Mg2SnGeO6 (space group No. 8) by MACE-MPA-0 (machine-learned potential) (remark: doubtful: the cell and its end members may not have kept one structure) -> energy relative to the composition-weighted average of MgGeO3 and MgSnO3 in their Cm forms -19.29 meV/atom